Simulation summary

SG4 predicts that SrNbIr2Al (space group I-4m2) has a density of states within about 0.4 eV of the Fermi level of 0.797 states/eV per atom. r²SCAN predicts that vanadium-site Cr (Cr_V) in Zr2VAuN (space group P4/mmm) (12.5% Cr) (remark: doubtful) has a density of states within about 0.4 eV of the Fermi level of 0.478 states/eV per atom, a spin polarisation near the Fermi level of 5.71 %, a net spin moment of the cell of 0.990 μB and a largest spin moment on one atom of 2.751 μB.